{"compound": "(111)-oriented cubic K2MoCl6 surface", "space_group": "#225", "system": "5.6 Å film", "method": "revPBE", "remark": "doubtful: it includes the strain energy of another functional's geometry", "surface energy [J/m2]": 0.02}
{"compound": "(010)-oriented orthorhombic MgFeF4 surface", "space_group": "#65", "system": "13.7 Å film", "method": "PBEsol", "surface energy [J/m2]": 0.58}